First-principles data

| Compound | Symmetry | Case | Theory | Calculated energy gap [eV] |
|---|---|---|---|---|
| ordered Ga$_{0.2}$Al$_{0.8}$P | #119 | (100) surface plane, thickness t = 3.9 Å | revPBE+D3(BJ) | 2.25 |
| BaPbH$_{6}$ | #166 | - | PBEsol | 0.00 |
| GeSi$_{2}$N$_{4}$ | #6 | - | PBE0 | 6.03 |
| LaAsO4 | I41/amd | - | r2SCAN | 4.43 |